formula  space group  system  functional  remark  result
N4PdPtY4  No. 65  fixed La4PdPtN4 cell  HSE06  doubtful  calculated E_g^dir 0.410 eV
OsPt4Ni3  I4/mmm  -  PBEsol  -  C13 213.5 GPa; C33 365.5 GPa; C44 144.2 GPa; largest local spin magnetic moment μ_spin 0.495 Bohr magnetons; Poisson's ratio from the Hill-averaged bulk and shear moduli 0.312; longitudinal sound velocity v_l (polycrystalline) 4.906 km/s
GeMo3Si5  No. 5  -  HSE06  -  formation enthalpy -0.44 eV per atom
Mn3Si2Te6  P-31c  -  HSEsol  not the ground state  net magnetization 1.36 μB/atom